First-principles data

Within rev-vdW-DF2, CH3C(CH)OH adsorbed on the Ru(10-15) surface is found to have a net Bader charge on the adsorbate of -0.39 e, a work function change on adsorption (one adsorbate per 1.35 nm²) of -0.41 eV and a highest harmonic wavenumber of the adsorbate of 3476 cm-1.
Within HSE06 on r²SCAN geometries, an O atom (bonded to 2 Ga and 2 Zn; 2.99 Å from the defect) at interstitial H (charge -1; as a hydroxyl; nearest metals Ga at 2.2 Å, Ga at 2.3 Å, Ga at 2.6 Å, Zn at 2.7 Å and Ga at 2.8 Å) in a-InGaZnO4 cooled at a rate of 270 × 10¹² K/s (remark: such values missed their lab check; a learned potential made the glass; metals trap two of the electrons, and in HSE06 such forms are almost never as stable as charge +1; includes a lasting rearrangement of the glass) is found to have a quadrupole coupling C_Q of ¹⁷O of -3.63 MHz.